DFT results

When Ti12AgIn3 intermetallic (space group P4/mmm) is calculated with r2SCAN, the plasma frequency is 2.13 eV, the rms Fermi velocity is 2.37 ×10⁵ m/s, the resistivity times mean free path is 28.3 ×10⁻¹⁶ Ω m², the lowest plasma frequency is 1.70 eV, the highest plasma frequency is 2.32 eV and the resistivity times mean free path along best axis is 23.6 ×10⁻¹⁶ Ω m².
We ran r2SCAN on CuAgAl intermetallic (space group P21/m) and found that its plasma frequency is 7.41 eV, its rms Fermi velocity is 10.7 ×10⁵ m/s, its resistivity times mean free path is 9.83 ×10⁻¹⁶ Ω m², its lowest plasma frequency is 6.75 eV, its highest plasma frequency is 7.88 eV and its resistivity times mean free path along best axis is 9.01 ×10⁻¹⁶ Ω m².
When the copper nickel telluride Cu3Ni3Te8 (space group R-3m) is calculated with r2SCAN, the plasma frequency is 3.64 eV, the rms Fermi velocity is 4.30 ×10⁵ m/s, the resistivity times mean free path is 17.7 ×10⁻¹⁶ Ω m², the lowest plasma frequency is 3.53 eV, the highest plasma frequency is 3.70 eV and the resistivity times mean free path along best axis is 17.3 ×10⁻¹⁶ Ω m².
When MgTaNi2 (space group P4/mmm) is calculated with r2SCAN, the plasma frequency is 5.28 eV, the rms Fermi velocity is 4.79 ×10⁵ m/s, the resistivity times mean free path is 8.88 ×10⁻¹⁶ Ω m², the lowest plasma frequency is 4.42 eV, the highest plasma frequency is 5.66 eV and the resistivity times mean free path along best axis is 7.36 ×10⁻¹⁶ Ω m².
We ran r2SCAN on Mg6InSn (space group P4/mmm) and found that its plasma frequency is 6.91 eV, its rms Fermi velocity is 10.6 ×10⁵ m/s, its resistivity times mean free path is 11.4 ×10⁻¹⁶ Ω m², its lowest plasma frequency is 6.69 eV, its highest plasma frequency is 7.02 eV and its resistivity times mean free path along best axis is 11.1 ×10⁻¹⁶ Ω m².
We ran r2SCAN on FeRh4CuAl2 intermetallic (space group P4/mmm) and found that its plasma frequency is 4.58 eV, its rms Fermi velocity is 5.19 ×10⁵ m/s, its resistivity times mean free path is 14.7 ×10⁻¹⁶ Ω m², its lowest plasma frequency is 4.48 eV, its highest plasma frequency is 4.63 eV and its resistivity times mean free path along best axis is 14.6 ×10⁻¹⁶ Ω m².
We ran r2SCAN on NiCu4Zn4 intermetallic (space group I4/mmm) and found that its plasma frequency is 7.58 eV, its rms Fermi velocity is 8.88 ×10⁵ m/s, its resistivity times mean free path is 7.94 ×10⁻¹⁶ Ω m², its lowest plasma frequency is 7.31 eV, its highest plasma frequency is 7.72 eV and its resistivity times mean free path along best axis is 7.83 ×10⁻¹⁶ Ω m².
We ran r2SCAN on CoNi4Cu intermetallic (space group P4/mmm) and found that its plasma frequency is 6.48 eV, its rms Fermi velocity is 3.76 ×10⁵ m/s, its resistivity times mean free path is 6.04 ×10⁻¹⁶ Ω m², its lowest plasma frequency is 6.39 eV, its highest plasma frequency is 6.52 eV and its resistivity times mean free path along best axis is 5.64 ×10⁻¹⁶ Ω m².